DFT results

perovskite polymorph of BaCeO3, Pnma symmetry, zero-stress reference cell, pseudo-cubic basis c ≥ b ≥ a, single domain, fixed-cell response at 0 K by PBEsol → ε_a(0) 28.5, b-axis static k value 27.5, static permittivity ε_c 27.5
RP-phase Sr2TiO4, stress-free, space group I4/mmm, the ideal Ruddlesden-Popper cell's axes a ≤ b, single domain at 0 K and fixed strain by r²SCAN+rVV10 with PBEsol's Born charges and ε∞ (remark: this method missed its lab check) → ε_a(0) 70.4, b-axis static k value 70.4, static permittivity ε_c 18.9
RP-phase Sr4Zr3O10, stress-free, space group P21/c, the ideal Ruddlesden-Popper cell's axes a ≤ b, single domain at 0 K and fixed strain by LDA (remark: the Ruddlesden-Popper cell can't hold tilts that may lower it) → ε_a(0) 30.2, b-axis static k value 30.2, static permittivity ε_c 20.8
perovskite DyAlO3, stress-free, space group Pnma, pseudocubic axes a ≤ b ≤ c, single domain at 0 K and fixed strain by r²SCAN+rVV10 with PBEsol's Born charges and ε∞ → ε_a(0) 16.0, b-axis static k value 16.8, static permittivity ε_c 16.8
Ga-doped rutile TiO2 with 2 Ga replacing Ti and 1 O vacancy per 8 formula units, lowest-energy configuration found, (110) film epitaxially strained to MoO2, space group P1, ideal rutile axes with a ≤ b, single domain at 0 K and constant strain by r²SCAN+rVV10 with its own Born charges and ε∞ (remark: this method missed its lab check; for one orientation of the dopants; the cell is polar, so this may be a frozen ferroelectric's response; undoped rutile TiO2 comes out much too soft) → ε_a(0) 39.7, b-axis static k value 41.3, static permittivity ε_c 31.7
perovskite LaErO3, stress-free, space group Pnma, pseudocubic axes a ≤ b ≤ c, single domain at 0 K and fixed strain by r²SCAN+rVV10 with PBEsol's Born charges and ε∞ → ε_a(0) 29.3, b-axis static k value 29.3, static permittivity ε_c 42.5
rutile-structured TiO2 with Ti-site Hf substitution (1 in 8 f.u.), single-domain (101) layer strained to match SnO2 in plane, P1 symmetry, axes labeled as in ideal rutile, cell shape and volume fixed, T = 0 K by r²SCAN+rVV10 with its own Born charges and ε∞ (remark: this method missed its lab check; for one orientation of the dopants; the cell is polar, so this may be a frozen ferroelectric's response; undoped rutile TiO2 comes out much too soft) → ε_a(0) 94.1, b-axis static k value 98.4, static permittivity ε_c 173
perovskite polymorph of CdSnO3, Pnma symmetry, zero-stress reference cell, pseudo-cubic basis c ≥ b ≥ a, single domain, fixed-cell response at 0 K by r²SCAN+rVV10 with PBEsol's Born charges and ε∞ → ε_a(0) 15.2, b-axis static k value 15.2, static permittivity ε_c 44.1
perovskite LaScO3, stress-free, space group Pnma, pseudocubic axes a ≤ b ≤ c, single domain at 0 K and fixed strain by LDA → ε_a(0) 30.6, b-axis static k value 29.3, static permittivity ε_c 29.3
perovskite polymorph of SmAlO3, Pnma symmetry, zero-stress reference cell, pseudo-cubic basis c ≥ b ≥ a, single domain, fixed-cell response at 0 K by r²SCAN+rVV10 with PBEsol's Born charges and ε∞ → ε_a(0) 18.4, b-axis static k value 20.3, static permittivity ε_c 20.3
RP-phase Ba2ZrO4, stress-free, space group I4/mmm, the ideal Ruddlesden-Popper cell's axes a ≤ b, single domain at 0 K and fixed strain by r²SCAN+rVV10 with PBEsol's Born charges and ε∞ (remark: functionals give different space groups) → ε_a(0) 40.5, b-axis static k value 40.5, static permittivity ε_c 19.7
TiO2 with a rutile-type crystal structure, (111)-oriented film with 25% of the coherent strain on IrO2, C2/m symmetry, axes of the ideal rutile cell, a ≤ b, monodomain at 0 K and fixed strain by r²SCAN+rVV10 with its own Born charges and ε∞ (remark: this method missed its lab check; its symmetry isn't settled; undoped rutile TiO2 comes out much too soft) → ε_a(0) 218, b-axis static k value 218, static permittivity ε_c 392